Calculated properties

We ran DFT-PBE on HfVSi2 (Cmmm) and found that its density of states at the Fermi level is 0.528 states/eV per atom and its mean Fermi velocity is 3.853 10⁵ m/s.
We ran DFT-PBE on MoP (P63/mmc) ([1-100] axis strained by +3%, remaining dimensions unchanged) (remark: doubtful) and found that its density of states at the Fermi level is 0.500 states/eV per atom.
When TlGaNP (R3m) (pressurized to 3 GPa) is calculated with DFT-PBEsol, the density of states at the Fermi level is 0.381 states/eV per atom.
We ran LAK on Pd2BiAs (P-6m2) (on the lattice of Pd2BiSb) and found that its density of states at the Fermi level is 0.515 states/eV per atom and its mean Fermi velocity is 7.418 10⁵ m/s.
We ran DFT-PBEsol on CoAg (R-3m) (pressurized to 9 GPa) and found that its density of states at the Fermi level is 1.102 states/eV per atom, its mean Fermi velocity is 3.435 10⁵ m/s, its spin polarisation near the Fermi level is -74.42 % and its largest spin moment on one atom is 1.784 μB.
We ran DFT (LDA) on IrNiSi (P63/mmc) and found that its density of states at the Fermi level is 0.561 states/eV per atom.
We ran DFT-PBE on MnAl3O6 (R3) and found that its density of states at the Fermi level is 0.528 states/eV per atom, its spin polarisation near the Fermi level is 100 % and its largest spin moment on one atom is 3.570 μB.
When SnSi3 (P3m1) (on the lattice of GeSi3) is calculated with DFT-PBE, the density of states at the Fermi level is 0.099 states/eV per atom.
We ran DFT-PBE on La3ScIn4 (I4mm) and found that its density of states at the Fermi level is 1.034 states/eV per atom.
When CoSi (P63/mmc) is calculated with RPBE, the density of states at the Fermi level is 0.852 states/eV per atom and the mean Fermi velocity is 3.463 10⁵ m/s.
When B11 TiCu (+1% (100) biaxial strain) is calculated with DFT-r2SCAN, the density of states at the Fermi level is 0.595 states/eV per atom and the mean Fermi velocity is 3.944 10⁵ m/s.
We ran DFT-PBEsol on L12 Pt3Pb (lattice fixed to that of Pt3Sn) and found that its density of states at the Fermi level is 0.291 states/eV per atom, its mean Fermi velocity is 3.086 10⁵ m/s, its shear modulus (Hill average) is 67.92 GPa, its Young's modulus (Hill average) is 187.6 GPa, its elastic constant C11 is 330.7 GPa and its elastic constant C12 is 228.8 GPa.